Calculated properties

With HSE06 on r2SCAN geometries, we obtain for a Zn atom (bonded to 4 O at 1.91 to 2.02 Å) (the higher in coupling of 2 such) in InGaZnO4 in a low-density amorphous state at 5.24 g/cm³ (no defects, quench #7) (remark: such values missed their lab check; a learned potential made the glass) a ⁶⁷Zn C_Q of 15.7 MHz.
Calculations on the reaction O-HfBr3* + NH3 → O-HfBr2(NH2)* + HBr (co-reactant's ligand exchange; following O-H* + HfBr4 → O-HfBr3* + HBr; the grafted Hf is bonded to one O and one OH of the surface) on hydroxylated α-cristobalite SiO2(101) with 4.9 single silanols per nm² (1.63 nm² slab cell) with r2SCAN+rVV10 yield a transition-state interatomic distance of the Hf–N bond made in the reaction of 2.11 Å, a transition-state interatomic distance of the H–O bond made in the reaction of 1.09 Å, a transition-state interatomic distance of the H–Br bond made in the reaction of 1.53 Å, a R(N-H) in the transition-state geometry, bond broken of 1.48 Å, a R(O-H) in the transition-state geometry, bond broken of 1.52 Å and a R(Hf-Br) in the transition-state geometry, bond broken of 4.23 Å.
Calculations on the gas-phase dipolar dissociation e⁻ + Si(CF3)F2 → SiF2⁻ + CF3⁺ + e⁻ with r2SCAN-D4//ωB97X-D3(BJ) (remark: not checked against measurements) yield a reaction threshold energy from thermochemistry at 0 K of 10.19 eV.
Calculations on the gas-phase dissociation TiF(NH3) → Ti(NH3) + F with ωB97M-V//ωB97X-D3(BJ) (remark: not checked against measurements; a ground state's spin is unsure) yield a bond dissociation energy (BDE) at 0 K of 5.99 eV.